Computed values

| crystal | symmetry | theory | remark | result |
|---|---|---|---|---|
| Pb4Zr3TiO12 | #6 | r²SCAN | signs depend on the cell's orientation | d11 -78.7 pC/N; d12 15.1 pC/N; d13 51.6 pC/N; d15 7.0 pC/N; d24 73.7 pC/N; d26 -55.3 pC/N |
| TmNiBi | #216 | r²SCAN | signs depend on the cell's orientation | d14 4.0 pC/N |